Computed values

1. Lu₂NiS₆Si [P4/mmm, #123], in the unit cell of La₂NiSiS₆: DFT (PBE) DOS within ~0.2 eV of EF 0.406 states/eV per atom
2. CoNiSi₄ [P4/mmm, #123], P = 6 GPa: DFT (PBEsol) DOS within ~0.2 eV of EF 0.175 states/eV per atom
3. ordered Ti₀.₅Hf₀.₅GeSi [C2, #5], in the unit cell of TiTaGe₂Si₂: rSCAN DOS within ~0.2 eV of EF 0.312 states/eV per atom
4. Ta3WMo3 [R3m], -2.25% biaxial strain in the (0001) plane: DFT (PBE) (remark: doubtful: the k-mesh, or the interpolation on it, may be too coarse) DOS within ~0.2 eV of EF 0.470 states/eV per atom